Calculated properties

Calculations on Bi2Ca2O7 (space group C2/m, No. 12) with r2SCAN meta-GGA yield a mean distance from the Ca site to its 6 nearest neighbours of 2.366 Å. With r2SCAN meta-GGA, we obtain for Ta2CaSb2O11 (space group Cm, No. 8) a mean distance from the Ca site to its 6 nearest neighbours of 2.425 Å.